formula, case, theory, remark, ground-state QTAIM charge of Mo [e], "final-state Bader charge of Mo, including the core-hole charge [e]"
Mo(110)-(2×1) with 0.5 ML of O in threefold hollow sites, "surface Mo atom (bonded to O and 10 Mo, and to N of the adsorbate; 0.9 Å below the adsorbate-free surface's top heavy atom; one of 2 alike) beside reacted ZrCp(NMe2)3 (split into C9H17N2Zr (on Mo and O) and C2H6N (on Mo)), adsorption density 0.89 nm⁻²", r²SCAN on r²SCAN+rVV10 geometries, other products may be lower, 0.48, 0.05